Computed values

When on-surface decomposition of Mo(N(CH₃)₂)4* to Mo(N(CH₃)₂)3* and N(CH₃)₂* on Mo(321) with an O coverage of 10.8 per nm² (slab area 1.67 × 10⁻¹⁴ cm² per cell) is calculated with optB88-vdW//rev-vdW-DF2 (remark: the same calculation in rev-vdW-DF2 missed its lab check on clean surfaces' barriers; the barrier may be far too high, as the path may not begin at the reactant's lowest pose; the layer rearranges into a higher form than its reference, and a lower one may exist), the ETS relative to the gas-phase reactant is -3.00 eV.

We ran HSE06 ΔSCF on a C atom (bonded to 1 C at 1.47 Å and 3 Si at 1.70 to 1.97 Å; bonded to the added C; 5.5 Å into the 4H-SiC from the interface at the Si face (0001) of 4H-SiC) at interstitial C (charge -2; 6.6 Å into the 4H-SiC from the interface at the Si face (0001) of 4H-SiC) in a stack of SiO₂ on the basal planes of 4H-SiC (remark: atoms' shifts narrowly missed their lab check; one small model of the interface) and found that its ΔBE(C 1s) vs. the interior average of defect-free 4H-SiC is -2.65 eV.

When an O atom (bonded to 2 In and 2 Zn; 2.89 Å from the defect) at an O vacancy (charge +2; the missing O was bonded to 2 In and 2 Zn; nearest metals In at 2.4 Å, In at 2.7 Å, Zn at 2.7 Å, Zn at 2.7 Å and Zn at 2.7 Å) in amorphous InZnO_x (In/Zn = 1/1) is calculated with LAK on r²SCAN geometries (remark: such values missed their lab check; a learned potential made the glass; the sign means little, as η is near 1), the electric quadrupole coupling constant C_Q of the O-17 nucleus is -2.10 MHz.

We ran RPBE on vacancy-mediated diffusion of substitutional W paired with a vacancy on the Ni sublattice along the Σ3 (111)[11̄0] symmetric tilt boundary of CsCl-type NiAl (remark: not checked against measurements) and found that its segregation energy referenced to the identical defect in bulk NiAl (negative values favor segregation) is -0.49 eV.

When Sn on Al's site in Ta2AlC (P63/mmc) is calculated with r2SCAN meta-GGA (remark: not checked against measurements), the heat of solution of tin (references: bulk Sn and bulk Al) is 0.65 eV.

When Ag migration by the vacancy mechanism in ScAl (Pm-3m) (on Sc's site, paired with a vacancy of Sc) is calculated with RPBE on r²SCAN geometries (remark: not checked against measurements), the solute–vacancy binding energy (positive = attractive) is 0.08 eV.

We ran ωB97X-D3(BJ) on the transition state of the gas-phase ligand exchange Nb(N(CH3)2)5 + SiH2Cl2 → Nb(N(CH3)2)4Cl + SiH2ClN(CH3)2 (along the singlet reaction coordinate) and found that its distance between the Si and N atoms of the bond being made is 1.90 Å and its Si–N Mayer bond order (forming bond) is 0.69.

When the gas-phase abstraction Mo((CH3)3CN)2Cl2 + H → Mo(CH3C(CH2)(CH3)N)((CH3)3CN)Cl2 + H2 is calculated with transition-state theory with Eckart tunneling on ωB97M-V//ωB97X-D3(BJ) (remark: not checked against measurements), the log₁₀ reaction probability per collision (100 °C, high-pressure limit) is -7.8, the log₁₀ reaction probability per collision (200 °C, high-pressure limit) is -6.7, the log₁₀ reaction probability per collision (300 °C, high-pressure limit) is -5.9 and the log₁₀ reaction probability per collision (400 °C, high-pressure limit) is -5.3.

When interstitial C near the interface of Al2O3 on 4H-SiC(0001) (3.6 Å into the 4H-SiC from interface 2, the C face, (000-1), of 4H-SiC against Al2O3, bonded to 1 C + 3 Si at charge +2, bonded to 1 C + 3 Si at charge -2) is calculated with HSE06 hybrid DFT (remark: one site in one model; shallow levels aren't counted; includes a wider rearrangement of the stack), the equilibrium charge state for EF = E_VBM of 4H-SiC is 2 e and the stable charge state for EF at the 4H-SiC conduction band minimum is -2 e.

We ran r²SCAN molecular dynamics on one impact of a neutral 25 eV Ar atom on initially bare monoclinic HfO2(-111), after adding 5.3 HF per nm² (normal incidence, impact parameters 1.68 Å to H (0.8 Å deep) and 1.51 Å to O (1.7 Å deep), slab at 0 K, depth measured from the topmost host atom, positive inward) (remark: one trajectory, not a mean) and found that its projectile–nearest-atom separation at 1.2 fs is 3.13 Å, its projectile–nearest-atom separation at 7.1 fs is 2.60 Å, its projectile–nearest-atom separation at 13 fs is 2.14 Å, its projectile–nearest-atom separation at 18.9 fs is 1.89 Å, its projectile–nearest-atom separation at 26.2 fs is 1.82 Å and its projectile–nearest-atom separation at 31.7 fs is 1.60 Å.

When a wurtzite Zn₀.₆₇Mg₀.₃₃O(0001) film sandwiched between Al-terminated CoAl(001) electrodes under short-circuit conditions (8 cation planes thick, ordered alloy with zigzag chains of the rarer cation, CsCl-type CoAl strained to fit the film, single domain, at the interface that the polarization points away from) is calculated with r²SCAN+rVV10 (remark: not checked against measurements; an interface reacted), the number of contacts per unit area between film O and electrode Al atoms is 11.0 per nm², the length of the shortest contact between oxygen in the film and aluminum in the electrode is 1.79 Å, the average O–Al contact length (O in the film, Al in the electrode) is 1.81 Å, the number of contacts per unit area between film Zn and electrode Al atoms is 1.2 per nm², the length of the shortest contact between zinc in the film and aluminum in the electrode is 2.56 Å and the average Zn–Al contact length (Zn in the film, Al in the electrode) is 2.56 Å.

We ran HISS on a Ge dangling bond (backed by two Ge and one O) with B in place of the Ge near the interface of GeO2 on Ge(001) (0.8 Å into the Ge from interface 1) (remark: one site in one model; not checked against measurements) and found that its passivation reaction energy (negative if exothermic) exchanging atoms with α-rhombohedral B and Ge (Fermi level at mid-gap of Ge) is -0.81 eV.